At the r²SCAN+rVV10 level, the etch step (*Ge)2(*GeCl)GeCl + NH3(g) → (*Ge)2(*GeCl)Ge(NH2) + HCl(g) (NH3 replacing Cl) on Ge(100)-(2×1):Cl with one Cl per dimer atom (1.28 nm² slab model) shows a Δμ per cell along the outward normal (final minus initial surface, any gaseous product removed) of 0.21 e Å.

According to optB88-vdW//rev-vdW-DF2, the formation of surface-bound AlCl₂ and acac fragments from Al(acac)Cl₂ adsorbed on the Al/Ni-terminated (110) facet of NiAl (acac: acetylacetonate) (remark: this method puts whole depositions too far uphill) has a reaction energy E$_{rxn}$, non-interacting separate adsorbates of 0.55 eV.

At the G₀W₀@r²SCAN + r²SCAN relaxation energies level, the As$_\text{Cd}$ defect in zinc-blende cadmium sulfide (F$\bar{4}$3m) (remark: a charge may not be stable; an unsure finite-size correction; not converged with the cell's size; not checked against measurements) shows a (3+/2+) thermodynamic transition level above the valence band edge of 0.47 eV.

At the ωB97X-D3(BJ) level, gaseous InCl3(NCMe)⁻ (doublet, in loosely held pieces, anion of: (acetonitrile)trichloroindium) shows a smallest In–Cl separation of 2.428 angstrom and a distance between In and N of 6.521 angstrom.

At the r²SCAN+rVV10 level, the reaction Si-N + NH3 → Si-NH2 + H-N of one molecule with one Si-N bond in a-Si$_{3}$N$_{4}$ (one scissile bond of 1.8 Å selected for a low-lying transition state, with 4 N around the target Si and 3 Si around the leaving N, whose other bonds are at 114° and 115° to it) (remark: not checked against measurements; a learned potential made the glass; other bonds change too) shows an energy of the pre-reaction complex relative to the gas-phase molecule and the bare glass of -0.74 eV.

At the r²SCAN on r²SCAN+rVV10 geometries level, a C atom (in C3H9Si; bonded to 3 H and Si; one of 3 alike) of reacted SiMe3Cl (split into C3H9Si (on O) and Cl (on Zn)) on hydroxylated wurtzite ZnO(0001) surface with 5.6 OH per nm² in bridge sites (θ = 0.92 nm⁻²) (remark: the slab has an unscreened polarization field; other products may be lower) shows a ground-state Bader charge of C of -0.68 e, an atoms-in-molecules (AIM) charge on C with the core vacancy present and its charge counted of -1.37 e, a screening electrons gained by the adsorbate with the core hole (Bader count, which overstates charge transfer) of 0.11 and a range (max − min) of C 1s shifts over like atoms in the initial-state approximation of 0.29 eV.

According to HSE06 on r²SCAN geometries, a Ga atom (neighbours O at 1.80, 1.85 and 1.87 Å; nearest metal Zn at 2.78 Å; 1.67 Å from the defect) with the most spin in its sphere at an O vacancy (charge +1; the missing O was bonded to 2 In and 1 Ga; nearest metals Ga at 1.7 Å, In at 2.2 Å, In at 2.4 Å, Ga at 3.2 Å and Zn at 3.4 Å) in amorphous In-Ga-Zn oxide (In:Ga:Zn = 3:1:2) (remark: a learned potential made the glass; it may ionize in a larger cell; this form is never the stable one in HSE06) has a s-orbital spin population in the atom's PAW sphere of 0.065 electrons, an on-site p spin magnetisation within the PAW radius of 0.089 electrons and a d component of the site-projected spin magnetisation (PAW sphere) of 0.013 electrons.

According to transition-state theory on ωB97M-V//r²SCAN+rVV10, the reaction H* + H* → H2(g) (recombinative desorption) at two bonded surface atoms (Ga-H and N-H) on otherwise unpassivated GaN(11$\bar{2}$0) surface (lateral cell area of 1.14 nm²) (remark: r2SCAN+rVV10 missed its lab check on barriers) has a log10 of the rate coefficient for crossing the barrier, in s⁻¹, at 700 °C of 1.8, a log10 of the rate coefficient for crossing the barrier, in s⁻¹, at 900 °C of 3.8 and a log10 of the rate coefficient for crossing the barrier, in s⁻¹, at 1100 °C of 5.1.

According to r²SCAN on r²SCAN+rVV10 geometries, reacted SnI4 (split into I2Sn (on Cu) and 2 × I (on Cu)) on bare Cu(111) surface (θ = 1.14 nm⁻²) (remark: other products may be lower) has a Φ (with adsorbate) of 4.47 eV.

At the HSE06-D3(BJ)//r²SCAN+rVV10 level, the reaction [C2H3O2]* + WCl5 → Cl* + [C2H3O2]WCl4* at a full inhibitor layer of acetic acid (bound by AcOH + OH* → C2H3O2* + H2O; 5.4 per nm²) on a-Al$_{2}$O$_{3}$ (7.2 OH/nm²) (slab cell with a surface area of 1.11 nm²) (remark: not checked against measurements; from a constrained structure, not a true saddle; one patch of a glass that a learned potential made; the reference layer relaxed to a lower form; the slab has a lower form) shows a transition-state energy referenced to the reactants at infinite separation of 0.93 eV and an activation energy E$_{a}$ referenced to the adsorbed state of 2.37 eV.

According to r²SCAN, an O atom (bonded to 1 In and 2 Ga; to 3 Ga without the defect; 3.95 Å from the defect) at interstitial H (charge -1; as H on metal; nearest metals Ga at 1.8 Å, In at 2.0 Å, In at 2.7 Å, In at 3.1 Å and In at 3.4 Å) in a-In-Ga-O (cation ratio In:Ga = 1:1) (remark: such values missed their lab check; a learned potential made the glass; usually not the lowest form at this charge; includes a lasting rearrangement of the glass; the sign means little, as η is near 1) has a ¹⁷O NMR quadrupolar coupling parameter C_Q of 4.59 MHz and an asymmetry parameter η of the electric field gradient tensor of 0.96.

According to ωB97M-V//ωB97X-D3(BJ), gaseous OSFO2 (remark: not checked against measurements) has an adiabatic IP of 12.66 eV.

According to LAK on r²SCAN geometries, an O atom (neighbours Ga at 1.85 Å (which has 4 O), Ga at 1.85 Å (4 O), Ga at 2.05 Å (4 O); 2.84 Å from the defect) at an O vacancy (charge +1; the missing O was bonded to 3 Ga; nearest metals Ga at 1.8 Å, Ga at 1.9 Å, Ga at 2.6 Å, Ga at 3.1 Å and Ga at 3.5 Å) in amorphous Ga$_{2}$O$_{3}$ (remark: not checked against measurements; a learned potential made the glass; this form is never the stable one in HSE06) has an isotropic component of the ¹⁷O hyperfine tensor of -91.0 MHz, a smallest-magnitude ¹⁷O A-tensor principal component of -81.0 MHz, a ¹⁷O hyperfine coupling A$_{yy}$ (intermediate-magnitude principal value) of -81.0 MHz and a largest-magnitude principal value of the ¹⁷O hyperfine tensor of -111 MHz.

According to ωB97M-V//ωB97X-D3(BJ), the gas-phase dissociative electron attachment e⁻ + CuCl(NH2) → Cu(NH2) + Cl⁻ (remark: not checked against measurements; the double hybrid and the other functionals disagree) has an E$_{th}$ (thermochemical, 0 K) of -0.09 eV.

At the r²SCAN+rVV10 level, the etch step H2O2(g) → H2O (near the surface, with no covalent bond to it) + O (on its neighbour Si and the site's own Ge), with the surface's Si-Ge (the named bond) parted (the first reaction of H2O2 near the Ge-Si dimer bond of (*Ge)2(*SiH)GeH) on Si$_{0.5}$Ge$_{0.5}$(100)(2×1) with one H per dimer atom (A = 1.22 nm² per surface cell) (remark: one random arrangement of the alloy) shows an O-O distance at the transition state, a bond that the reaction breaks of 1.70 angstrom and a lower bound on the barrier's imaginary frequency along the reaction coordinate at the transition state of 385 cm⁻¹.

At the transition-state theory on rev-vdW-DF2//r²SCAN+rVV10 level, MoO2Cl2 adsorbed on a full inhibitor layer of butylphosphonic acid (bound by BuPO3H2 + OH* → PC4H10O3* + H2O; 0.7 per nm²) on methylated amorphous SiO2 (a model of SiOCH), with 2.8 Si-CH3 and 1.4 OH per nm² (1.45 nm² cell) (remark: not checked against measurements; one patch of a glass that a learned potential made; the slab may have a lower form; with estimated vibrations) shows an E$_{a}$(molecular desorption, 400 °C) in the Arrhenius rate law of 0.71 eV, a common logarithm of k$_{des}$ in s⁻¹ for the molecularly adsorbed species leaving intact at 250 °C of 10.4, a common logarithm of k$_{des}$ in s⁻¹ for the molecularly adsorbed species leaving intact at 400 °C of 12.0 and a common logarithm of k$_{des}$ in s⁻¹ for the molecularly adsorbed species leaving intact at 550 °C of 12.9.

At the vdW-DF2 level, adsorbed SiH$_{2}$I$_{2}$ on clean RuAl(110) (intact molecule, surface coverage 1.00 nm^-2) (remark: the same calculation in r2SCAN+rVV10 missed its lab check; at best metastable, as a reacted form is lower in r2SCAN+rVV10) shows an E$_{ads}$ (negative for stable adsorption) of -0.84 eV.

According to ωB97M-V/SMD//B3LYP-D4, the first intermediate in the aqueous cleavage of the Si-Si bond of SiH2(OH)-Si(SiH3)2GeH3 (a cluster model of SiGe) by HF2⁻ (3 further explicit waters, etchant at 1 mol/L, associative path; at this point: adduct) has a Wiberg bond index of the Si–Si bond to the leaving group of 0.93, a net atomic charge of the silicon centre from intrinsic atomic orbitals of 0.88 e and an IAO charge on the leaving Si of -0.19 e.

According to RPBE, P substituting for Al at the coincidence interface of Al-terminated θ-CuAl2(001) with TiN(001) (Γ = 1/0.72 atoms/nm², 1:4 interface supercell, twisted by 0°, TiN lattice strained 0.3% and 0.3%) (remark: the same calculation in r2SCAN missed its lab check; an idealized interface, with no sites tried inside the TiN) has a change in ideal work of separation per segregant atom, Rice-Wang thermodynamic model, segregant on the CuAl$_{2}$ fracture surface (negative if embrittling) of -0.27 eV.

According to ωB97M-V//ωB97X-D3(BJ), the gas-phase dissociation TiCl3(acac)⁻ → TiCl2(acac) + Cl⁻ (acac: acetylacetonato) (remark: not checked against measurements; far from the other functionals) has an energy of dissociation at 0 K of 1.83 eV.

At the r²SCAN+rVV10 level, the reaction N-H* + SiH2Cl2 → N-SiH2Cl* + HCl (first ligand exchange) on AlN(10$\bar{1}$0) with NH$_{2}$ on every surface Al and H on every surface N, one per atom (lateral cell area of 0.93 nm²) (remark: the saddle may be that of another motion) shows a ZPE shift of the forward reaction barrier, from the adsorbed state of -0.07 eV and a ZPE correction to the apparent activation barrier, measured from the separated reactants of 0.04 eV.

At the optB88-vdW//r²SCAN+rVV10 level, tetrakis(dimethylamido)hafnium adsorbed on a full inhibitor layer of butylphosphonic acid (bound by BuPO3H2 + OH* → PC4H10O3* + H2O; 3.3 per nm²) on a-HfO$_{2}$ (6.7 OH/nm²) (slab cell with a surface area of 1.19 nm²) (remark: not checked against measurements; one patch of a glass that a learned potential made) shows an adsorption energy of the intact molecule, negative when bound of -1.05 eV.

At the rev-vdW-DF2//r²SCAN+rVV10 level, the reaction Si(nPr)Cl3 → SiC3H7Cl* + Cl* + Cl* (in which further bonds part too; Si(nPr)Cl3 = trichloro(propyl)silane) on pristine Ru(0001) (slab cell with a surface area of 1.01 nm²) (remark: not checked against measurements; other bonds change too) shows an energy change from isolated reactants to adsorbed products, surface annealed of -3.61 eV.

According to r²SCAN, the Au$_\text{Si}$-H$_\text{i}$ associate in silicon-I (charge -2, C3v symmetry, local vibrational mode: the only one, mainly a stretch of Au-H) has a harmonic wavenumber of 1940 cm⁻¹, an ω$_{harm}$ (64-site cell, 1 k-point) of 1936 cm⁻¹ and a harmonic LVM frequency ω after D-for-H substitution at the defect of 1375 cm⁻¹.